Al2SeS (P-3m1) was studied in DFT-LDA, where its bulk elastic modulus equals 34 GPa.
Within PET-OMAD-S (machine-learned potential), SnSi2C3 (Cmc21) is found to have a bulk elastic modulus of 184 GPa.
HfNbC2 (P4/mmm) was studied in vdW-DF, where its bulk elastic modulus equals 256 GPa.
SnSi7 (Amm2) was studied in DFT (PBEsol), where its bulk elastic modulus equals 83 GPa.
Sc4N3F3 (C2) was studied in SevenNet-0 (machine-learned potential), where its bulk elastic modulus equals 116 GPa.
Within PET-OMAD-S (machine-learned potential), KCu4In6 (P-6m2) is found to have a bulk elastic modulus of 56 GPa.
FePdNi6 (P4/mmm) was studied in PET-OMat-S (machine-learned potential), where its bulk elastic modulus equals 187 GPa.
MoWO6 (P4/mmm) was studied in PET-OMat-S (machine-learned potential), where its bulk elastic modulus equals 206 GPa.
Fe2PtPd (Pmm2) was studied in PET-OMat-S (machine-learned potential), where its bulk elastic modulus equals 127 GPa.
Within PBE+D3(BJ), Li3SI (R3) is found to have a bulk elastic modulus of 31 GPa.
Ba2BiNbO6 (P4/mmm) was studied in SevenNet-0 (machine-learned potential), where its bulk elastic modulus equals 109 GPa.
Within PET-OMat-S (machine-learned potential), TaW2N3 (I4/mmm) is found to have a bulk elastic modulus of 285 GPa.
tungsten was studied in DFT (PBEsol), where its bulk elastic modulus equals 334 GPa. In the lab, it shows a bulk modulus of 323.2 GPa (bcc).
B2 AlRu (Pm-3m) was studied in DFT (PBEsol), where its bulk elastic modulus equals 221 GPa. Experiment gives it a bulk modulus of 208 GPa.
Within PET-OMat-S (machine-learned potential), RuFe2Pt (P4/mmm) is found to have a bulk elastic modulus of 154 GPa.
2H-tungsten disulphide was studied in rev-vdW-DF2, where its bulk elastic modulus equals 60 GPa. In the lab, it shows a bulk modulus of 61 GPa.
Within SevenNet-0 (machine-learned potential), Cd2Hg2SeTe3 (Pm) is found to have a bulk elastic modulus of 36 GPa.
Ca2ZrTiO6 (Pmm2) was studied in rigid-ion Morse (force field) (remark: doubtful: it relaxed to a cell whose proportions differ from the given one's by over 8%), where its bulk elastic modulus equals 157 GPa.
Within DFT (PBEsol), SnSiO4 (F-43m) is found to have a bulk elastic modulus of 112 GPa.
LiAlPtSn (F-43m) (on the lattice of LiMgPtSn) was studied in DFT-LDA, where its bulk elastic modulus equals 99 GPa.
TaW2Mo2C5 (P-6m2) was studied in DFT (PBEsol), where its bulk elastic modulus equals 372 GPa.
Within DFT (PBEsol), TaNbP2 (Imm2) is found to have a bulk elastic modulus of 212 GPa.
Al2NP (P3m1) was studied in DFT-LDA, where its bulk elastic modulus equals 120 GPa.
CoMgAl4O8 (F-43m) was studied in PET-OMat-S (machine-learned potential), where its bulk elastic modulus equals 183 GPa.